First-principles data

* La2Ir3PtGe4 in P-4m2: DFT (r2SCAN) Im ε_inter at ħω = 0.5 eV 44, Im ε_inter at ħω = 0.75 eV 39, Im ε_inter at ħω = 1 eV 41, Im ε_inter at ħω = 1.25 eV 37, Im ε_inter at ħω = 1.5 eV 25, Im ε_inter at ħω = 2 eV 12
* CaPd14Bi in P4/mmm: DFT (r2SCAN) Im ε_inter at ħω = 3 eV 10, Im ε_inter at ħω = 5 eV 5.9
* Nb14RhSn in Cmmm: DFT (r2SCAN) Im ε_inter at ħω = 3 eV 18, Im ε_inter at ħω = 5 eV 15
* ZnTi2Se4 in Fd-3m: DFT (r2SCAN) Im ε_inter at ħω = 0.5 eV 14, Im ε_inter at ħω = 0.75 eV 9.4, Im ε_inter at ħω = 1 eV 6.8, Im ε_inter at ħω = 1.25 eV 2.8, Im ε_inter at ħω = 1.5 eV 1.1, Im ε_inter at ħω = 2 eV 3.1
* HfTaCN in R3m: DFT (r2SCAN) Im ε_inter at ħω = 0.5 eV 62, Im ε_inter at ħω = 0.75 eV 20, Im ε_inter at ħω = 1 eV 7.4, Im ε_inter at ħω = 1.25 eV 4.7, Im ε_inter at ħω = 1.5 eV 26, Im ε_inter at ħω = 2 eV 9.6
* La3Au2Sn4 in C2/m: DFT (r2SCAN) Im ε_inter at ħω = 3 eV 14, Im ε_inter at ħω = 5 eV 8.7
* Co2Ni3 in R-3m: DFT (r2SCAN) Im ε_inter at ħω = 3 eV 14, Im ε_inter at ħω = 5 eV 4.1
* Au3ZnGa2 in Pmmn: DFT (r2SCAN) Im ε_inter at ħω = 3 eV 15, Im ε_inter at ħω = 5 eV 4.4
* RhCu2Zn5 in I4/mmm: DFT (r2SCAN) Im ε_inter at ħω = 0.5 eV 58, Im ε_inter at ħω = 0.75 eV 56, Im ε_inter at ħω = 1 eV 32, Im ε_inter at ħω = 1.25 eV 22, Im ε_inter at ħω = 1.5 eV 20, Im ε_inter at ħω = 2 eV 10
* ordered Ba0.5Ca0.5Ga2 in Imm2: DFT (r2SCAN) Im ε_inter at ħω = 0.5 eV 26, Im ε_inter at ħω = 0.75 eV 21, Im ε_inter at ħω = 1 eV 19, Im ε_inter at ħω = 1.25 eV 20, Im ε_inter at ħω = 1.5 eV 29, Im ε_inter at ħω = 2 eV 32
* ScCu2Au in Pmmn: DFT (r2SCAN) Im ε_inter at ħω = 0.5 eV 76, Im ε_inter at ħω = 0.75 eV 31, Im ε_inter at ħω = 1 eV 24, Im ε_inter at ħω = 1.25 eV 18, Im ε_inter at ħω = 1.5 eV 13, Im ε_inter at ħω = 2 eV 13
* ScRhSn2 in Cmcm: DFT (r2SCAN) Im ε_inter at ħω = 3 eV 17, Im ε_inter at ħω = 5 eV 11
* half-Heusler MgCuSn: DFT (r2SCAN) Im ε_inter at ħω = 3 eV 43, Im ε_inter at ħω = 5 eV 5.1
* Pd3Cu in I4/mmm: DFT (r2SCAN) Im ε_inter at ħω = 0.5 eV 101, Im ε_inter at ħω = 0.75 eV 87, Im ε_inter at ħω = 1 eV 56, Im ε_inter at ħω = 1.25 eV 38, Im ε_inter at ħω = 1.5 eV 29, Im ε_inter at ħω = 2 eV 18
* Pd5Au6In in Cmmm: DFT (r2SCAN) Im ε_inter at ħω = 3 eV 11, Im ε_inter at ħω = 5 eV 5.1
* Ag4InP10 in R3m: DFT (r2SCAN) Im ε_inter at ħω = 3 eV 8.9, Im ε_inter at ħω = 5 eV 12